Relaxed structures from a DFT study of these cases:
- a Si vacancy with added 2 H near the interface of Si4O5N2 on Si(001)
- a Si vacancy near the interface of Si4O5N2 on Si(001)

They can include metastable forms and reference structures, such as a clean host or a free molecule. Learned potentials proposed many of the starting structures, and made any amorphous part.

A periodic cell (H8N22O54Si153, charge +3, net moment 1 μB), relaxed in r2SCAN:
237
Lattice="11.5491 0 0 0 11.5491 0 -0.5436 -0.5228 28.8671" pbc="T T T"
O 10.917 7.295 0.127
O 0.42 11.361 0.34
O 3.32 11.337 0.37
Si 9.303 3.832 0.531
Si 10.32 11.416 0.511
O 5.163 6.033 0.615
Si 4.966 11.275 0.631
Si 2.186 3.572 0.689
Si 4.597 7.55 0.666
Si 5.169 3.281 0.826
Si 9.487 7.454 0.988
Si 2.3 7.601 1.037
Si 1.863 11.369 1.155
Si 9.585 1.799 1.82
O 5.601 8.1 1.83
Si 5.495 5.238 2.049
Si 9.579 9.578 1.979
Si 1.827 5.543 2.068
Si 5.514 1.477 2.167
Si 9.426 5.512 2.204
Si 1.863 1.846 2.29
Si 5.575 9.676 2.314
Si 1.85 9.427 2.421
Si 7.621 1.736 3.285
Si 11.37 1.874 3.434
Si 7.438 5.6 3.409
Si 11.429 5.57 3.439
Si 7.655 9.668 3.42
Si 3.689 5.565 3.535
Si 11.362 9.479 3.535
Si 3.735 1.733 3.668
Si 3.726 9.586 3.771
Si 7.546 7.612 4.71
Si 11.402 -0.084 4.816
Si 7.542 3.668 4.759
Si 11.402 7.51 4.826
Si 7.629 -0.048 4.851
Si 11.416 3.724 4.884
Si 3.754 7.521 4.902
Si 3.749 3.701 4.961
Si 3.703 -0.091 5.107
Si 9.453 7.554 6.145
Si 9.521 -0.08 6.228
Si 9.461 3.726 6.188
Si 1.781 7.556 6.199
Si 5.7 7.575 6.207
Si 1.71 -0.087 6.285
Si 5.724 -0.089 6.285
Si 1.786 3.706 6.261
Si 5.702 3.694 6.256
Si 9.508 9.493 7.526
Si 1.777 1.811 7.647
Si 9.518 1.825 7.6
Si 1.8 5.655 7.599
Si 5.708 5.655 7.589
Si 9.48 5.66 7.558
Si 1.768 9.492 7.556
Si 5.69 9.494 7.59
Si 5.703 1.81 7.669
Si -0.139 5.675 8.949
Si 3.751 5.67 8.941
Si -0.134 9.506 8.926
Si 3.707 9.515 8.892
Si 7.621 9.499 8.944
Si -0.131 1.82 8.997
Si 3.728 1.799 8.965
Si 7.64 1.814 9.015
Si 7.608 5.674 8.979
Si -0.112 -0.136 10.326
Si 3.715 -0.143 10.296
Si 7.625 -0.147 10.339
Si -0.111 3.75 10.324
Si 3.739 3.733 10.306
Si 7.649 3.762 10.348
Si -0.105 7.619 10.312
Si 3.721 7.626 10.289
Si 7.63 7.603 10.34
Si 5.647 -0.144 11.63
Si 5.686 3.725 11.63
Si 5.655 7.68 11.629
Si 1.815 -0.144 11.704
Si 9.546 -0.147 11.729
Si 1.81 3.739 11.684
Si 9.571 3.778 11.741
Si 1.809 7.602 11.701
Si 9.566 7.637 11.72
Si 5.655 5.713 12.866
Si 1.789 1.804 13.044
Si 5.656 1.77 12.966
Si 9.484 1.805 13.039
Si 1.822 5.659 13.055
Si 9.704 5.738 13.084
Si 1.858 9.504 13.123
Si 5.707 9.565 13.09
Si 9.556 9.511 13.175
Si 7.622 5.815 14.088
Si 3.756 1.837 14.344
Si 3.796 5.693 14.305
Si 7.533 1.74 14.375
Si -0.161 1.784 14.4
Si 3.807 9.51 14.485
Si 7.609 9.66 14.536
Si 0.06 5.699 14.646
Si -0.031 9.469 14.556
Si 7.351 3.866 15.272
Si 7.572 7.595 15.615
Si 3.749 3.779 15.703
Si -0.216 -0.114 15.828
Si 3.795 -0.039 15.751
Si 3.918 7.525 15.782
Si -0.296 3.627 15.858
Si 7.636 0.015 16.063
Si 0.053 7.696 16.153
H 2.703 7.346 16.61
Si 9.029 3.862 16.779
Si 5.688 4.46 16.833
Si 1.781 0.172 16.925
H 1.85 1.789 16.949
Si 9.467 7.146 16.86
Si 1.778 3.445 16.957
Si 5.838 6.809 16.953
Si 5.584 0.011 17.287
N 9.196 5.455 17.392
Si 9.634 -0.058 17.525
O 0.893 8.095 17.658
O 8.298 2.775 17.833
O 5.313 10.132 18.113
O 6.051 3.962 18.385
N 5.624 1.351 18.452
O 6.186 6.982 18.546
N 9.682 7.585 18.544
O 9.416 10.185 18.476
O 10.171 1.09 18.593
O 2.015 3.672 18.551
Si 6.89 2.594 18.653
Si 9.535 5.943 18.965
Si 1.52 8.563 19.071
O 3.153 8.736 19.083
Si 1.788 0.017 19.271
O 10.967 5.279 19.403
Si 4.297 9.913 19.376
Si 9.29 8.921 19.495
N 3.489 -0.108 19.57
Si 4.512 1.288 19.815
N 0.999 10.058 19.801
N 0.989 1.497 19.912
Si 7.031 7.018 19.93
Si 1.918 2.99 20.038
Si 10.804 1.328 20.079
O 7.378 2.272 20.149
N 8.338 5.828 20.143
N 7.707 8.614 20.062
O 1.274 7.091 20.245
N 3.455 2.496 20.596
O 5.222 9.549 20.657
Si 0.236 5.503 20.751
H 2.045 7.138 20.839
O 10.326 9.031 20.795
O 7.406 11.17 20.776
O 10.12 2.525 20.934
O 1.283 4.271 20.935
O 10.571 0.017 20.987
H 6.025 6.789 20.966
Si 6.822 9.681 21.044
Si -0.132 10.201 21.137
Si 7 1.122 21.258
N 5.316 1.106 21.367
Si 8.887 5.602 21.753
N 10.669 5.833 21.993
H 2.842 0.504 22.089
Si 3.84 1.577 22.107
Si 9.196 2.642 22.303
O 8.532 4.116 22.264
O 7.988 1.559 22.46
O 8.029 6.715 22.535
O 0.676 10.316 22.546
O 7.084 9.25 22.592
Si 7.127 7.799 23.327
O 5.566 7.334 23.39
O 10.126 2.476 23.597
O 3.913 2.033 23.663
Si 10.91 6.151 23.707
H 1.026 4.554 23.818
O 10.775 7.741 24.006
Si 1.024 10.856 24.089
N 0.817 5.438 24.27
O 3.193 8.083 24.33
O 2.513 -0.091 24.372
H 7.01 4.371 24.355
O 9.578 5.54 24.415
O 0.017 0.509 24.455
Si 4.659 7.492 24.722
Si 3.566 1.021 24.939
Si 10.512 1.636 24.926
N 7.786 7.756 24.905
N 0.852 9.468 25.068
N 7.052 4.965 25.172
Si 8.331 6.09 25.312
Si 10.878 8.743 25.299
O 4.914 0.273 25.426
O 4.537 6.03 25.442
O 9.762 9.899 25.408
Si 2.16 8.491 25.536
O 9.25 0.91 25.631
N 5.343 8.633 25.818
Si 1.312 5.524 25.943
O -0.416 2.709 25.956
Si 7.028 8.841 26.036
N 7.267 10.561 26.035
O 3.009 1.923 26.16
Si 5.693 5.148 26.197
O 1.767 7.054 26.18
Si 8.904 11.002 26.252
O 2.43 4.435 26.375
Si 5.931 -0.069 26.661
O 10.867 7.88 26.658
O 2.912 9.362 26.662
N 5.067 3.667 26.808
N 8.84 6.158 26.927
Si 3.375 3.276 27.016
N -0.034 5.221 26.981
Si 4.418 9.115 27.173
O 6.493 1.308 27.313
Si -0.407 3.574 27.323
O 6.273 6.033 27.44
Si 10.436 6.493 27.392
O 7.43 8.383 27.549
O 9.253 10.974 27.842
Si 6.054 2.753 27.94
Si 7.61 6.8 27.95
N 5.076 10.553 27.88
O 9.792 3.505 28.172
O 4.364 7.908 28.23
O 0.659 2.846 28.286
O 7.37 3.468 28.55
H 1.218 7.314 28.553
N 3.161 2.991 28.742

A periodic cell (H8N22O54Si153, charge +3, net moment 1 μB), relaxed in r2SCAN:
237
Lattice="11.5491 0 0 0 11.5491 0 -0.5436 -0.5228 28.8671" pbc="T T T"
O 10.91 7.293 0.12
O 0.415 11.353 0.324
O 3.314 11.324 0.35
Si 9.296 3.828 0.528
Si 10.317 11.413 0.498
O 5.155 6.025 0.602
Si 4.958 11.26 0.63
Si 2.18 3.566 0.684
Si 4.587 7.54 0.657
Si 5.166 3.277 0.827
Si 9.48 7.449 0.985
Si 2.29 7.593 1.029
Si 1.859 11.358 1.142
Si 9.578 1.791 1.81
O 5.59 8.086 1.824
Si 5.487 5.233 2.039
Si 9.572 9.575 1.967
Si 1.819 5.535 2.058
Si 5.504 1.464 2.153
Si 9.418 5.507 2.199
Si 1.856 1.833 2.275
Si 5.564 9.665 2.302
Si 1.842 9.421 2.408
Si 7.61 1.727 3.273
Si 11.364 1.865 3.423
Si 7.428 5.596 3.401
Si 11.422 5.563 3.432
Si 7.645 9.66 3.407
Si 3.682 5.56 3.527
Si 11.355 9.47 3.524
Si 3.727 1.724 3.659
Si 3.718 9.575 3.762
Si 7.533 3.659 4.747
Si 7.538 7.604 4.701
Si 7.619 -0.057 4.839
Si 11.393 7.503 4.818
Si 11.393 11.456 4.805
Si 3.74 3.691 4.947
Si 11.408 3.713 4.874
Si 3.744 7.513 4.894
Si 3.692 11.45 5.094
Si 9.444 7.545 6.136
Si 9.511 -0.09 6.217
Si 5.693 3.685 6.245
Si 9.451 3.716 6.177
Si 1.771 7.548 6.193
Si 5.691 7.566 6.198
Si 1.7 -0.097 6.276
Si 5.713 -0.101 6.27
Si 1.778 3.696 6.251
Si 9.472 5.65 7.548
Si 1.758 9.483 7.548
Si 9.5 9.483 7.516
Si 1.769 1.801 7.638
Si 9.508 1.815 7.591
Si 1.792 5.645 7.59
Si 5.702 5.644 7.578
Si 5.682 9.485 7.579
Si 5.696 1.796 7.653
Si -0.148 5.664 8.94
Si 3.744 5.661 8.93
Si -0.145 9.496 8.918
Si 3.699 9.506 8.88
Si 7.612 9.489 8.935
Si -0.141 1.809 8.988
Si 3.724 1.788 8.951
Si 7.627 1.802 9.005
Si 7.598 5.663 8.971
Si 3.714 -0.153 10.284
Si 7.621 -0.16 10.333
Si -0.119 -0.147 10.319
Si -0.12 3.739 10.316
Si 3.737 3.721 10.29
Si 7.635 3.748 10.337
Si -0.112 7.607 10.303
Si 3.714 7.616 10.276
Si 7.622 7.593 10.331
Si 5.642 -0.165 11.624
Si 5.675 3.728 11.628
Si 5.645 7.675 11.62
Si 1.813 -0.166 11.687
Si 9.542 -0.162 11.727
Si 1.809 3.727 11.665
Si 9.555 3.764 11.726
Si 1.803 7.591 11.691
Si 9.556 7.629 11.709
Si 5.662 1.758 12.944
Si 5.629 5.718 12.869
Si 1.791 1.786 13.018
Si 9.477 1.796 13.034
Si 1.827 5.639 13.035
Si 9.68 5.721 13.064
Si 1.871 9.493 13.116
Si 5.691 9.549 13.094
Si 9.559 9.495 13.177
Si 7.601 5.837 14.083
Si 3.76 1.8 14.314
Si 3.774 5.758 14.334
Si 7.525 1.743 14.373
Si -0.151 1.755 14.384
Si -0.016 9.422 14.546
Si 3.799 9.424 14.511
Si 7.603 9.641 14.528
Si 0.047 5.692 14.594
Si 7.324 3.879 15.254
Si 3.763 3.771 15.629
Si 7.563 7.594 15.64
Si 3.801 -0.077 15.726
Si -0.216 -0.149 15.812
Si 11.201 3.625 15.813
Si 3.662 7.497 15.91
Si 7.627 0.01 16.049
Si 0.188 7.639 16.138
Si 1.763 3.392 16.775
Si 8.994 3.885 16.769
Si 5.664 4.493 16.815
Si 9.537 7.164 16.828
Si 1.788 0.12 16.894
Si 5.729 6.853 16.927
H 1.835 1.791 17.003
Si 5.577 0.005 17.279
N 9.225 5.467 17.372
Si 9.627 -0.056 17.497
O 0.934 8.065 17.706
O 8.272 2.809 17.835
O 5.31 10.138 18.13
N 5.61 1.354 18.45
O 5.998 3.966 18.376
O 2.221 3.691 18.526
H 3.07 4.174 18.534
O 6.163 6.981 18.519
N 9.703 7.601 18.525
O 9.419 10.205 18.473
O 10.16 1.109 18.56
Si 6.864 2.61 18.645
Si 9.548 5.963 18.944
Si 1.548 8.573 19.09
Si 1.795 0.009 19.239
O 3.174 8.729 19.158
O 10.989 5.307 19.391
Si 4.31 9.915 19.4
Si 9.294 8.929 19.474
N 3.486 -0.105 19.581
Si 4.522 1.272 19.82
N 0.983 1.533 19.843
N 1.007 10.069 19.805
Si 7.025 7.024 19.891
Si 10.787 1.35 20.041
N 7.708 8.62 20.036
O 7.36 2.287 20.141
Si 1.918 2.953 20.119
N 8.346 5.839 20.117
O 1.266 7.072 20.327
N 3.468 2.5 20.617
Si 0.24 5.544 20.747
O 5.239 9.573 20.681
O 7.427 -0.373 20.764
O 10.318 9.058 20.788
O 10.122 2.546 20.909
O 1.282 4.275 20.888
H 6.035 6.792 20.943
O 10.597 0.049 20.965
H 1.945 7.202 21.013
Si 6.846 9.685 21.039
Si -0.134 10.217 21.131
Si 7.015 1.125 21.247
N 5.329 1.1 21.367
Si 8.884 5.609 21.731
N 10.666 5.829 21.987
H 2.856 0.504 22.09
Si 3.866 1.562 22.13
O 8.528 4.122 22.242
Si 9.205 2.656 22.288
O 8.005 1.565 22.444
O 8.03 6.717 22.52
O 0.668 10.328 22.542
O 7.117 9.254 22.584
Si 7.135 7.802 23.319
O 5.571 7.348 23.375
O 10.142 2.483 23.575
O 3.929 2.027 23.675
Si 10.902 6.146 23.704
H 0.958 4.506 23.854
O 10.78 7.737 23.997
Si 1.02 10.86 24.09
H 7.006 4.368 24.344
N 0.809 5.425 24.26
O 3.194 8.081 24.314
O 2.511 -0.087 24.364
O 9.57 5.536 24.406
O 0.018 0.517 24.451
Si 4.662 7.492 24.71
Si 10.506 1.642 24.916
N 7.788 7.752 24.898
Si 3.564 1.014 24.953
N 0.85 9.467 25.058
N 7.047 4.96 25.162
Si 8.325 6.085 25.308
Si 10.876 8.742 25.292
O 4.909 0.261 25.429
O 4.537 6.026 25.42
O 9.763 9.901 25.393
Si 2.161 8.489 25.522
O 9.24 0.909 25.604
N 5.343 8.627 25.811
O -0.431 2.717 25.946
Si 1.308 5.52 25.937
Si 7.027 8.836 26.031
N 7.266 10.556 26.027
O 3 1.92 26.161
Si 5.688 5.142 26.188
O 1.761 7.051 26.157
Si 8.901 11.002 26.239
O 2.427 4.432 26.366
O 10.86 7.878 26.649
O 2.914 9.359 26.646
Si 5.93 -0.078 26.666
N 5.061 3.663 26.8
N 8.836 6.151 26.921
Si 3.369 3.275 27.019
N -0.036 5.22 26.975
Si 4.417 9.107 27.168
O 6.488 1.303 27.308
Si -0.41 3.574 27.321
O 6.268 6.031 27.427
Si 10.432 6.491 27.388
O 7.43 8.377 27.542
O 9.255 10.982 27.825
Si 6.049 2.749 27.938
Si 7.605 6.793 27.945
N 5.077 10.54 27.877
O 9.793 3.505 28.174
O 4.355 7.895 28.218
O 0.662 2.841 28.269
O 7.37 3.466 28.535
H 1.212 7.302 28.542
N 3.158 2.989 28.738

A periodic cell (H8N22O54Si153, charge +2), relaxed in r2SCAN:
237
Lattice="11.5491 0 0 0 11.5491 0 -0.5436 -0.5228 28.8671" pbc="T T T"
O 10.924 7.296 0.124
O 3.326 11.328 0.327
O 0.422 11.357 0.304
Si 10.327 11.42 0.495
Si 9.315 3.845 0.559
O 5.186 6.034 0.599
Si 4.968 11.258 0.627
Si 2.205 3.574 0.666
Si 4.602 7.543 0.656
Si 5.203 3.296 0.83
Si 9.489 7.45 0.982
Si 2.302 7.594 1.02
Si 1.871 11.358 1.126
Si 9.585 1.792 1.811
O 5.582 8.083 1.843
Si 5.501 5.243 2.042
Si 1.82 5.536 2.036
Si 9.578 9.58 1.959
Si 5.506 1.466 2.137
Si 1.864 1.833 2.243
Si 9.409 5.522 2.218
Si 5.562 9.673 2.291
Si 1.848 9.43 2.387
Si 7.607 1.726 3.268
Si 11.378 1.86 3.418
Si 7.423 5.607 3.419
Si 11.428 5.564 3.43
Si 7.644 9.659 3.398
Si 3.682 5.563 3.517
Si 11.366 9.458 3.517
Si 3.726 1.727 3.643
Si 3.72 9.573 3.751
Si 7.528 3.655 4.743
Si 7.527 7.612 4.709
Si 7.608 -0.058 4.834
Si 11.384 7.501 4.815
Si 11.392 11.45 4.796
Si 3.737 3.688 4.934
Si 11.409 3.707 4.863
Si 3.73 7.516 4.883
Si 3.676 11.453 5.071
Si 9.438 7.535 6.137
Si 9.506 -0.102 6.207
Si 1.776 3.686 6.246
Si 5.685 3.675 6.243
Si 9.447 3.707 6.169
Si 1.765 7.534 6.191
Si 5.672 7.558 6.197
Si 1.701 -0.113 6.272
Si 5.688 -0.112 6.257
Si 9.455 5.637 7.545
Si 1.746 9.467 7.548
Si 9.483 9.473 7.515
Si 1.756 1.788 7.631
Si 5.666 1.779 7.646
Si 9.49 1.803 7.581
Si 1.777 5.633 7.588
Si 5.683 5.634 7.577
Si 5.657 9.478 7.573
Si -0.163 5.644 8.934
Si 3.725 5.647 8.938
Si -0.156 9.479 8.913
Si 3.685 9.491 8.89
Si 7.588 9.468 8.925
Si -0.154 1.785 8.976
Si 3.699 1.79 8.964
Si 7.6 1.753 8.988
Si 7.58 5.637 8.966
Si -0.14 -0.167 10.316
Si 3.694 -0.16 10.281
Si -0.155 3.712 10.301
Si 3.669 3.727 10.328
Si 7.561 3.699 10.3
Si -0.126 7.59 10.295
Si 3.698 7.596 10.295
Si 7.602 7.573 10.322
Si 7.618 11.348 10.344
Si 5.628 -0.173 11.61
Si 9.479 3.649 11.643
Si 5.628 3.695 11.642
Si 5.644 7.65 11.636
Si 1.792 -0.142 11.678
Si 1.726 3.754 11.719
Si 1.78 7.592 11.699
Si 9.539 7.573 11.688
Si 9.546 11.294 11.758
Si 9.661 5.594 12.919
Si 5.546 5.685 12.894
Si 5.606 1.728 12.964
Si 9.447 1.724 13.022
Si 1.744 1.789 13.041
Si 1.694 5.692 13.108
Si 1.87 9.515 13.088
Si 5.724 9.548 13.078
Si 9.653 9.384 13.238
Si 7.605 5.748 14.039
Si 3.71 1.805 14.345
Si 3.681 5.713 14.344
Si -0.204 1.698 14.394
Si 7.493 1.685 14.357
Si 3.816 9.504 14.45
Si 7.646 9.636 14.507
Si -0.235 5.653 14.7
Si 0.114 9.321 14.667
Si 7.316 3.813 15.285
Si 7.403 7.593 15.599
Si 3.676 3.759 15.682
Si -0.188 -0.202 15.829
Si 3.768 -0.068 15.768
Si 3.592 7.574 15.81
Si 11.184 3.524 15.858
Si 9.29 6.275 15.913
Si 7.626 -0.019 16.081
Si 1.155 7.61 16.238
Si 8.981 3.666 16.822
Si 5.611 4.451 16.812
Si 1.725 3.423 16.947
Si 1.77 0.134 16.983
H 1.808 1.749 16.956
Si 5.631 6.816 16.974
Si 5.558 -0.012 17.307
N 9.082 5.328 17.384
Si 9.667 -0.042 17.509
H 9.351 7.962 17.616
O 8.208 2.608 17.838
O 0.993 8.141 17.881
H 10.861 7.892 18.243
O 5.31 10.122 18.158
O 6.026 3.963 18.354
N 5.572 1.335 18.473
O 2.021 3.642 18.525
O 6.2 7.006 18.507
N 9.861 7.726 18.486
O 9.459 10.231 18.525
O 10.219 1.112 18.564
Si 6.803 2.571 18.67
Si 9.582 5.965 18.845
O 3.242 8.697 19.239
Si 1.791 -0.012 19.339
O 11.016 5.417 19.329
Si 1.627 8.452 19.384
Si 4.319 9.913 19.448
N 3.491 -0.12 19.619
Si 9.312 9.046 19.606
Si 4.481 1.285 19.851
N 1.004 1.505 19.938
Si 7.04 7.053 19.896
N 1.063 10.034 19.941
Si 1.907 3.036 20.046
N 7.723 8.664 20.016
Si 10.825 1.339 20.071
N 8.427 5.967 20.062
O 7.29 2.344 20.18
O 1.207 7.138 20.315
N 3.448 2.518 20.612
Si 0.362 5.725 20.671
O 5.277 9.596 20.716
O 7.437 -0.317 20.789
O 10.099 2.528 20.892
O 1.274 4.347 20.86
H 6.053 6.807 20.941
O 10.329 9.07 20.879
O 10.575 0.023 20.969
Si 6.865 9.736 21.058
Si -0.094 10.239 21.214
Si 6.976 1.175 21.287
N 5.295 1.103 21.401
Si 8.983 5.683 21.692
N 10.728 5.917 21.936
H 2.808 0.557 22.125
Si 3.823 1.613 22.135
O 8.585 4.189 22.166
Si 9.208 2.7 22.273
O 7.972 1.646 22.466
O 8.062 6.76 22.466
O 7.185 9.282 22.579
O 0.644 10.394 22.637
Si 7.18 7.823 23.309
O 5.61 7.393 23.36
O 10.138 2.495 23.562
O 3.925 2.07 23.685
H 1.166 4.67 23.728
Si 10.956 6.194 23.659
O 10.816 7.778 24.008
Si 1.034 10.911 24.169
H 7.042 4.399 24.307
N 0.842 5.47 24.257
O 3.223 8.107 24.326
O 2.534 -0.056 24.402
O 9.612 5.577 24.355
O 0.049 0.579 24.54
Si 4.692 7.511 24.695
Si 10.489 1.686 24.926
N 7.829 7.766 24.884
Si 3.591 1.052 24.964
N 7.095 4.971 25.138
N 0.879 9.502 25.111
Si 8.376 6.097 25.284
Si 10.905 8.768 25.309
O 4.939 0.293 25.426
O 4.583 6.032 25.384
O 9.79 9.929 25.396
Si 2.194 8.511 25.537
O 9.223 0.931 25.59
N 5.378 8.628 25.81
Si 1.341 5.546 25.927
O 11.041 2.781 25.962
Si 7.06 8.845 26.022
N 7.283 10.565 26.019
O 3.03 1.947 26.179
Si 5.729 5.151 26.162
O 1.794 7.076 26.174
Si 8.913 11.024 26.236
O 2.469 4.464 26.355
Si 5.95 -0.068 26.665
O 10.878 7.908 26.668
O 2.957 9.373 26.658
N 5.1 3.679 26.791
N 8.875 6.156 26.901
Si 3.402 3.308 27.024
N 0.003 5.252 26.974
Si 4.458 9.109 27.172
O 6.508 1.31 27.312
Si -0.384 3.615 27.339
O 6.303 6.041 27.402
Si 10.463 6.51 27.39
O 7.475 8.382 27.527
O 9.259 11.01 27.823
Si 6.085 2.765 27.934
Si 7.641 6.795 27.926
N 5.109 10.546 27.878
O 0.728 2.849 28.213
O 4.396 7.895 28.219
O 9.883 3.588 28.286
O 7.432 3.464 28.492
H 1.229 7.306 28.532
N 3.196 3.021 28.74

A periodic cell (H8N22O54Si153, charge +1, net moment 1 μB), relaxed in r2SCAN:
237
Lattice="11.5491 0 0 0 11.5491 0 -0.5436 -0.5228 28.8671" pbc="T T T"
O 10.908 7.303 0.173
O 3.307 11.326 0.329
O 0.397 11.351 0.302
Si 10.303 11.422 0.498
Si 9.295 3.851 0.589
O 5.154 6.024 0.597
Si 4.949 11.253 0.631
Si 2.196 3.557 0.651
Si 4.575 7.535 0.657
Si 5.203 3.286 0.831
Si 9.463 7.452 1.01
Si 2.274 7.589 1.016
Si 1.848 11.351 1.121
Si 9.562 1.79 1.816
O 5.554 8.071 1.846
Si 5.472 5.237 2.042
Si 1.789 5.525 2.017
Si 9.55 9.584 1.962
Si 5.489 1.458 2.139
Si 1.837 1.827 2.232
Si 9.368 5.524 2.242
Si 5.535 9.663 2.291
Si 1.819 9.423 2.38
Si 7.586 1.719 3.268
Si 11.354 1.857 3.414
Si 7.383 5.608 3.428
Si 11.402 5.558 3.425
Si 7.617 9.654 3.393
Si 3.644 5.558 3.502
Si 11.338 9.455 3.513
Si 3.698 1.723 3.631
Si 3.689 9.565 3.742
Si 7.497 3.649 4.737
Si 7.497 7.612 4.708
Si 7.584 -0.067 4.823
Si 11.357 7.496 4.809
Si 11.365 11.445 4.786
Si 3.699 3.686 4.914
Si 11.38 3.704 4.858
Si 3.698 7.509 4.871
Si 3.645 11.446 5.055
Si 9.41 7.527 6.133
Si 9.479 -0.111 6.196
Si 1.747 3.682 6.235
Si 5.644 3.672 6.215
Si 9.417 3.701 6.161
Si 1.736 7.53 6.184
Si 5.639 7.552 6.184
Si 5.662 11.423 6.228
Si 1.67 11.432 6.256
Si 9.422 5.628 7.54
Si 1.714 9.469 7.535
Si 9.45 9.467 7.508
Si 1.727 1.781 7.611
Si 5.629 1.77 7.594
Si 9.458 1.794 7.567
Si 1.748 5.627 7.577
Si 5.652 5.625 7.553
Si 5.621 9.472 7.553
Si 3.683 1.754 8.919
Si 7.543 1.766 8.94
Si 3.702 5.632 8.915
Si 11.358 5.632 8.924
Si 3.653 9.488 8.871
Si 7.546 9.467 8.908
Si 11.362 9.476 8.901
Si 11.367 1.779 8.955
Si 7.538 5.629 8.951
Si -0.172 -0.166 10.3
Si 3.667 -0.171 10.274
Si 7.532 -0.17 10.287
Si -0.172 3.696 10.289
Si 3.693 3.678 10.261
Si 7.532 3.687 10.284
Si -0.167 7.582 10.277
Si 3.669 7.59 10.26
Si 7.54 7.567 10.301
Si 5.587 -0.175 11.631
Si 1.773 3.662 11.627
Si 5.605 3.688 11.633
Si 9.452 3.654 11.626
Si 5.583 7.644 11.629
Si 9.481 7.595 11.649
Si 1.768 -0.179 11.67
Si 9.45 -0.168 11.655
Si 1.755 7.558 11.659
Si 9.52 5.609 12.887
Si 5.54 5.681 12.884
Si 5.599 1.735 12.982
Si 9.426 1.742 13.022
Si 1.75 1.751 13.034
Si 1.771 5.581 12.967
Si 1.818 9.466 13.076
Si 5.637 9.533 13.1
Si 9.45 9.5 13.071
Si 7.536 5.781 14.058
Si -0.149 5.453 14.313
Si 3.674 5.669 14.346
Si -0.201 1.675 14.386
Si 7.49 1.723 14.382
Si 3.703 1.78 14.373
Si -0.141 9.428 14.387
Si 3.737 9.476 14.507
Si 7.566 9.628 14.523
Si 7.331 3.859 15.287
Si -0.176 7.405 15.527
Si 7.531 7.554 15.605
Si 3.699 3.733 15.72
Si -0.202 -0.233 15.814
Si 3.744 -0.085 15.815
Si 11.21 3.548 15.799
Si 3.804 7.509 15.847
Si 7.623 -0.007 16.062
H 2.582 7.436 16.69
Si 9.039 3.866 16.776
Si 5.652 4.446 16.833
Si 9.479 7.097 16.789
Si 1.74 0.071 17.047
H 1.732 1.715 16.998
Si 1.73 3.39 16.968
Si 5.793 6.802 16.962
Si 5.583 -0.017 17.316
N 9.286 5.439 17.423
Si 9.67 -0.032 17.495
O 8.309 2.762 17.809
H 0.094 7.994 18.234
O 1.046 8.23 18.215
O 5.345 10.123 18.184
N 5.651 1.356 18.448
O 6.06 3.962 18.379
N 9.826 7.644 18.445
O 10.257 1.125 18.54
O 1.978 3.649 18.549
O 6.279 6.969 18.522
O 9.463 10.236 18.474
Si 6.908 2.598 18.639
Si 9.703 5.996 18.965
Si 1.837 -0.004 19.448
O 3.307 8.718 19.416
O 11.133 5.427 19.457
Si 9.37 8.949 19.454
Si 4.385 9.938 19.506
N 3.558 -0.078 19.605
Si 1.703 8.485 19.674
Si 4.55 1.328 19.821
Si 7.127 7.041 19.907
N 1.031 1.52 19.984
N 7.785 8.65 20.019
Si 10.844 1.357 20.057
O 7.413 2.304 20.134
Si 1.933 3.049 20.082
N 8.485 5.916 20.131
N 1.192 10.1 20.193
N 3.491 2.53 20.603
O 1.322 7.147 20.609
O 7.518 -0.325 20.802
Si 0.444 5.733 20.807
O 10.369 9.071 20.778
O 5.361 9.653 20.764
O 10.546 0.048 20.946
O 10.14 2.555 20.893
H 6.129 6.808 20.949
O 1.357 4.341 20.959
Si 6.965 9.723 21.062
Si 7.053 1.168 21.259
Si -0.148 10.264 21.256
N 5.371 1.155 21.369
Si 9.015 5.652 21.75
N 10.756 5.886 22.029
H 2.905 0.523 22.103
Si 3.888 1.611 22.109
O 8.617 4.164 22.247
Si 9.256 2.684 22.281
O 8.019 1.635 22.464
O 8.092 6.716 22.545
O 7.261 9.267 22.596
O 0.444 10.438 22.754
Si 7.209 7.816 23.328
O 5.628 7.412 23.377
O 10.198 2.444 23.56
O 3.954 2.054 23.67
Si 10.967 6.179 23.728
H 1.217 4.696 23.775
O 10.816 7.763 24.077
Si 0.99 10.928 24.232
H 7.068 4.393 24.337
N 0.862 5.471 24.319
O 3.221 8.102 24.347
O 2.511 -0.05 24.382
O 9.639 5.554 24.444
O 0.074 0.605 24.731
Si 4.697 7.513 24.701
Si 3.58 1.047 24.942
N 7.834 7.759 24.92
Si 10.47 1.7 24.972
N 7.105 4.965 25.169
N 0.877 9.504 25.16
Si 8.383 6.095 25.323
O 4.912 0.274 25.435
O 4.59 6.03 25.387
Si 10.903 8.772 25.355
O 9.788 9.936 25.424
O 9.182 0.939 25.592
Si 2.197 8.518 25.56
N 5.377 8.622 25.828
O 10.933 2.842 25.999
Si 1.351 5.563 25.979
Si 7.057 8.838 26.041
N 7.269 10.559 26.027
O 3.026 1.962 26.151
Si 5.73 5.15 26.174
O 1.805 7.092 26.224
Si 8.894 11.03 26.241
O 2.478 4.481 26.404
Si 5.933 -0.076 26.667
O 10.868 7.933 26.73
O 2.965 9.393 26.668
N 5.1 3.677 26.799
N 8.871 6.161 26.946
Si 3.404 3.299 27.026
N 0.01 5.278 27.026
Si 4.458 9.106 27.183
O 6.493 1.303 27.309
Si -0.4 3.645 27.376
O 6.293 6.04 27.422
Si 10.457 6.527 27.436
O 7.458 8.386 27.556
O 9.231 11.028 27.831
Si 6.087 2.76 27.933
N 5.106 10.541 27.893
Si 7.626 6.8 27.953
O 0.733 2.836 28.185
O 4.378 7.89 28.227
O 9.918 3.642 28.389
O 7.45 3.448 28.467
H 1.208 7.318 28.53
N 3.196 2.992 28.739
